Simulation summary

crystal & case & method & remark & net Mo loading per cycle at T = 100 °C [atoms/nm²] & net Mo loading per cycle at T = 200 °C [atoms/nm²] \\
\hline
thermal (plasma-free) ALD of Mo on Mo(111), MoO$_{2}$I$_{2}$ + Si$_{2}$H$_{6}$ chemistry & doses: 10 Pa for 2 s then 100 Pa for 10 s, with 5 s purges & a mean-field microkinetic model on r2SCAN+rVV10//rev-vdW-DF2 (worse than guessing on published processes) & this model missed its lab check; a real surface may go on oxidising; no growth of Mo, with solid SiO2 favoured; that may be false, as this functional puts deposition too far uphill & 0.00 & 0.00 \\